First-principles data

Within rev-vdW-DF2, the reaction Ru(C6H6)(tmm)* → Ru(CH2C(CH)CH2)(C6H6)* + H* on Ru(0001) (tmm: trimethylenemethane) (remark: this method missed its lab check) is found to have an E_a from the adsorbed reactant of 0.62 eV and an E_TS − E(gas-phase reactant) of -1.12 eV. Al_Ti in tetragonal O3SrTi (I4/mcm) (charge 0, spin 1/2, about C1 symmetry, nucleus: O with 1 Al at 1.91 Å, 1 Ti at 1.91 Å and 3 Sr at 2.74 to 2.78 Å, 2.62 Å from the atom with the most spin) was studied in HSE06 (remark: this charge is never the stable one; some of the distortion may be the host's own; the sign means little, as η is near 1), where its eQV_zz/h at the ¹⁷O nucleus equals 1.62 MHz and its asymmetry of the EFG tensor equals 0.96. diffusion of the Al vacancy along the Σ3 (112)[1-10] symmetric tilt grain boundary in CsCl-type RuAl was studied in RPBE (remark: not checked against measurements; not relaxed in its magnetic state), where its migration energy barrier in the [11-1] direction equals 3.10 eV, its lowest-direction migration energy relative to bulk equals 0.32 eV and its migration barrier in the easiest direction minus the bulk's, plus the segregation energy equals -0.79 eV. The band of the bend of OH bonded to two Al (the 3rd highest in wavenumber of 4 such; 2 modes per cell) at the reacting site before the step O-H* + SiMe3Cl → O-SiMe3* + HCl on OH-terminated α-Al2O3(0001) with 15.3 bridging OH nm⁻² (1.4 nm² cell) was studied in PBEsol (remark: not checked against measurements; less sure, as it couples to atoms that were held; rough, from few k-points), where its IR band intensity per simulation cell (sum over both field directions parallel to the surface) equals 310 km/mol. The reaction MoCp2H2 → MoH2(C5H5)* + C5H5* (MoCp2H2 = bis(cyclopentadienyl)dihydridomolybdenum) at a full inhibitor layer of butanethiol (bound by BuSH → C4H9S* + ½ H2; 5.6 per nm²), less one molecule per cell, on clean TiN(100) surface (1.78 nm² cell, gas at 10 Pa) was studied in transition-state theory on rev-vdW-DF2//r2SCAN+rVV10 (remark: not checked against measurements; from a constrained structure, not a true saddle; the final products' energy is unknown; the inhibitors move aside, over an unknown barrier; the reference layer relaxed to a lower form; with estimated vibrations), where its log10 of the net turnover frequency in s⁻¹ at 150 °C, neglecting competing reactions equals -39.8, its log10 of the net turnover frequency in s⁻¹ at 250 °C, neglecting competing reactions equals -32.4 and its log10 of the net turnover frequency in s⁻¹ at 350 °C, neglecting competing reactions equals -27.3. Within r2SCAN + spin-orbit coupling, Heusler AlNi2Zr (r2SCAN structure) (remark: the lattice has imaginary phonons at 295 K in one or more functionals) is found to have a ρ₀λ product (constant mean free path approximation) of 9.66 ×10⁻¹⁶ Ω m². F_i-H_i in GaInO4Zn (P2/m) (with its cations ordered, net spin 2 μB at charge +2 and 1 μB at charge +1) was studied in HISS (remark: the same atoms are lower as another defect; from an extrapolated curve; such barriers missed their lab check, and real ones can be far lower), where its classical electron capture barrier at charge +2 from the configuration coordinate diagram equals 0.90 eV, its Marcus barrier for conduction-band electron capture by the +2 charge state equals 0.87 eV and its Marcus barrier for valence-band hole capture by the +1 charge state equals 0.12 eV. the gas-phase dissociative ionization e⁻ + AlH(tBu) → AlH + tBu⁺ + 2 e⁻ was studied in CCSD(T)//ωB97X-D3(BJ) (remark: not checked against measurements), where its thermodynamic threshold energy at 0 K equals 8.21 eV. Within rev-vdW-DF2, an ordered monolayer of the amine C4H11N (R-NH2 → RNH2*, R = butyl) on clean Cu(100) (4.51 molecules per nm², 2 per cell) (remark: not every molecule is bonded to the surface) is found to have a gauche defect count of the molecular tails of 0 per cell, a mean molecule–substrate bond count of 0.5 per molecule and a molecule–substrate bond length d(N–Cu) of 2.10 Å. Within HSE06 ΔSCF on r2SCAN+rVV10 geometries, a C atom (bonded to 3 H and Pt; C-Pt 2.10 Å) of intact adsorbed Pt(MeCp)Me3 on Si(100)-p(2×2) (clean, buckled dimers) (coverage 0.85 per nm²) (remark: not checked against measurements; partly dissociated, with a bond stretched by over 18%; at best metastable, as a reacted form is lower; a charge-transfer final state, so the main line may lie higher) is found to have a core-level C 1s binding-energy shift (relative to C bonded to 3 H and Pt in gaseous Pt(MeCp)Me3) of -1.10 eV. Within r2SCAN, N_i in AlRh (Pm-3m) (most stable site, N next to 2 Rh and 4 Al) is found to have an energy quantum of the softest of the three localised nitrogen vibrations with the host held fixed of 46 meV, a ħω_2 of N in the frozen host (ω_1 ≤ ω_2 ≤ ω_3) of 46 meV and an energy of the highest of the three local vibrational modes of N in a frozen host lattice of 99 meV. Within TASK, a carbon dangling bond (three silicon neighbors) with added fluorine near the interface between SiO2 and the polar faces of 4H-SiC (model 3) (0.9 Å into the 4H-SiC from interface 2, the C face, (000-1), of 4H-SiC against SiO2) (remark: one site in one model; shallow levels aren't counted; a lower structure may be missing; a nearby site is lower; a lower state of another sort isn't counted; includes a wider rearrangement of the stack) is found to have a trap charge state in equilibrium with E_F at E_v of 4H-SiC of 0.00 e and a q(E_F = E_C), 4H-SiC of -2 e.